A dilute Sb solute in SrRh2Ge2 (I4/mmm) was studied in r2SCAN (remark: it replaces Ge; with a chemical potential of -1.63 eV for the replaced atom), where its E_sol relative to the pure solute element equals -1.23 eV. Ge on Si's site next to Si on N's site in β-Si3N4 (P63/m) was studied in HSE06 (remark: Ge_Si–Si_N can rearrange into a lower defect), where its E(+3/+2) - E_VBM equals 1.10 eV and its E_CBM - E(+3/+2) equals 4.68 eV. Within r2SCAN, the (010) surface of MnPt5 (C2/m) (ending in 2 Pt over 2 Pt) is found to have a workfunction of 5.4 eV. Within r2SCAN with HSE06 band edges, Oᵢ in α-Mg₂GeO₄ is found to have a zero-phonon line energy E_ZPL for capture of a hole by the defect with charge -2 of 3.65 eV, a Franck-Condon shift d_FC for capture of a hole by a center of charge -2 of 1.43 eV, an average phonon energy ⟨ħω⟩ for hole trapping at a defect of charge -2 of 49 meV, a HR factor S, lower limit (h⁺ capture, charge state -2) of 29.3, a classical barrier for nonradiative hole capture in charge state -2 of 0.86 eV and a peak emission energy E_em for hole capture at charge -2 (if radiative) of 2.22 eV. C_{O} in Cd₂P₆O₁₇ (P2₁/c) (site 2a at 0 0 0) was studied in r2SCAN with HSE06 band edges (remark: By its imaginary polar vibration the perfect crystal would distort at 0 K, and these numbers are for the undistorted form), where its E(+2/+1) - E_VBM equals 1.36 eV, its E_CBM - E(+2/+1) equals 5.08 eV, its E(+1/0) - E_VBM equals 1.93 eV, its E_CBM - E(+1/0) equals 4.51 eV, its E(0/-1) - E_VBM equals 3.57 eV and its E_CBM - E(0/-1) equals 2.87 eV. A (100) slab of LaCu₇O₁₂ (Im3̄) (terminated by LaCu₃O₄ over 2 O) was studied in r2SCAN, where its workfunction equals 4.5 eV. Within r2SCAN, a (110) slab of half-Heusler ScPtSb (terminated by ScPtSb over ScPtSb) is found to have a theoretical surface gap of 0.17 eV. Within HSE06, the (110) surface of ZrPtSn (F-43m) (ending in ZrPtSn over ZrPtSn, from the bulk band edges) is found to have a VBM depth below vacuum of 4.7 eV. A (100) slab of orthorhombic Ba₂SiO₄ (Pnma) (terminated by Ba over 3 O, Si and BaO) was studied in r2SCAN, where its E_SS − E_V (filled surface states) equals 0.68 eV, its depth of empty surface states below the conduction band minimum equals 1.24 eV and its directionally averaged tensile surface stress equals 0.4 N/m. Within r2SCAN, the (001) surface of K4Mo2O6S2·3H2O (C2/c) (ending in OH over K, from the bulk band edges) is found to have an electron affinity of 2.6 eV. The Mg_{Zr}-Mg_{Zr} complex in m-ZrO₂ was studied in HSE06 (remark: the host may rearrange around Mg_Zr–Mg_Zr(0); the host may rearrange around Mg_Zr–Mg_Zr(-1)), where its E(0/-1) - E_VBM equals 1.63 eV and its E_CBM - E(0/-1) equals 3.58 eV. Within r2SCAN+rVV10 with HSE06 band edges, Se vacancy in InSiSe3 (P-31m) is found to have an unpaired electron number in the q = +2 state of 0.00, an unpaired electron number in the q = +1 state of 1 and an unpaired electron number in the q = 0 state of 0.00.